Within r2SCAN+U, SrNi(CO3)2 (space group R-3) is found to have a Ni 3d orbital occupancy per atom of 8.2, a nickel 3d band centre (filled states only, valence band top at zero) of -2.42 eV, a C 2p orbital occupancy per atom of 1.4, a carbon 2p band centre (filled states only, valence band top at zero) of -6.30 eV, an O 2p orbital occupancy per atom of 4.9 and an oxygen 2p band centre (filled states only, valence band top at zero) of -3.41 eV.

Within DFT-r2SCAN, KTlOsF6 (space group C2) is found to have a magnetization M of 0.22 μB/atom.

L12 Fe$_{3}$Pt was studied in DFT-r2SCAN, where its bare plasma frequency ω$_{pl}$ equals 6.18 eV, its RMS Fermi velocity equals 4.54 ×10⁵ m/s, its ρ·λ equals 8.14 ×10⁻¹⁶ Ω m² and its transport spin polarization P$_{t}$ equals 42 %.

AuIn$_{2}$Y (space group I4/mmm) was studied in DFT-r2SCAN, where its In 5p orbital occupancy per atom equals 2.1 and its E$_{F}$-referenced center of mass of the occupied In 5p partial DOS equals -3.02 eV.

CrSeBr (space group Pmmn) was studied in r2SCAN+rVV10, where its Cr 3d orbital occupancy per atom equals 4.7, its chromium 3d band centre (filled states only, valence band top at zero) equals -2.19 eV, its Se 4p orbital occupancy per atom equals 4.6, its selenium 4p band centre (filled states only, valence band top at zero) equals -2.84 eV, its Br 4p orbital occupancy per atom equals 5.4 and its bromine 4p band centre (filled states only, valence band top at zero) equals -2.80 eV.

Sc2TiInN (space group P4/mmm) was studied in DFT-r2SCAN, where its CIELAB lightness equals 77, its CIELAB a* (+ red, − green) equals -2, its color parameter b* equals 0.00 and its chroma C* equals 2.

Within r2SCAN+U+rVV10, CaCl$_{6}$FeTl$_{2}$ (space group P2$_{1}$/c) is found to have a Fe-projected spin moment magnitude from a calculation with spin-orbit coupling of 3.61 μ_B.

BiCaO$_{6}$Sc$_{2}$ (space group R3) was studied in DFT-r2SCAN, where its magnetization M equals 0.00 μB/atom.